Calculated properties

One Kr atom in amorphous Sc2O3 was studied in r2SCAN+rVV10 (remark: not checked against measurements; a learned potential made the glass), where its energy of solution at the energetically preferred site (w.r.t. the free gas, negative means bound, median of 5 model cells) equals 2.66 eV and its solution energy E_sol including ZPE at the lowest-energy site (vs. the free gas, negative = bound, median of 5 cells) equals 2.69 eV. One triplet O2 molecule in vitreous SnO₂ was studied in r2SCAN+rVV10 (remark: not checked against measurements; a learned potential made the glass; the search can miss sites where the gas takes an electron or reacts), where its energy of solution at the energetically preferred site (w.r.t. the free gas, negative means bound, median of 5 model cells) equals 0.99 eV and its solution energy E_sol including ZPE at the lowest-energy site (vs. the free gas, negative = bound, median of 5 cells) equals 1.05 eV. One triplet O2 molecule in B-doped silica glass with B/Si = 4/15 (simulated as Si₃₀B₈O₇₂) was studied in r2SCAN+rVV10 (remark: not checked against measurements; the glass is a bond-switching model; the search can miss sites where the gas takes an electron or reacts), where its energy of solution at the energetically preferred site (w.r.t. the free gas, negative means bound, median of 5 model cells) equals -0.30 eV and its solution energy E_sol including ZPE at the lowest-energy site (vs. the free gas, negative = bound, median of 5 cells) equals -0.29 eV. Within PBE0-D3(BJ) on r2SCAN+rVV10 geometries, one HCl molecule in vitreous TiSi₂O₆ (remark: not checked against measurements; a learned potential made the glass; for the intact gas, which may also react with the glass; in some cells counted from a lower form of the glass) is found to have an energy of solution at the energetically preferred site (w.r.t. the free gas, negative means bound, median of 5 model cells) of -0.41 eV. One H2 molecule in amorphous As2Se3 was studied in r2SCAN+rVV10 (remark: not checked against measurements; a learned potential made the glass), where its energy of solution at the energetically preferred site (w.r.t. the free gas, negative means bound, median of 5 model cells) equals -0.07 eV and its solution energy E_sol including ZPE at the lowest-energy site (vs. the free gas, negative = bound, median of 5 cells) equals -0.01 eV.